According to DFT (PBEsol), neutral antisite vanadium on the molybdenum sublattice in V2MoCr (Fm-3m, no. 225) (32 atoms per supercell, pure elements as reference) has a ΔEf of 0.17 eV.

At the hybrid DFT (HSE06) level, neutral antisite nitrogen on the arsenic sublattice in In3GaN2As2 (Amm2, no. 38) (supercell size: 32 atoms) shows a DOS within ~0.4 eV of EF of 0.078 states/eV per atom.

According to HLE17, AuAgF6 (R-3, no. 148) has an optical transition energy (median) of 0.764 eV.

At the r2SCAN+rVV10 level, Fe substituting for Mn in Li2MnSiO4 (Pmn21) (1 in 4) shows a calculated HOMO-LUMO gap of 1.241 eV.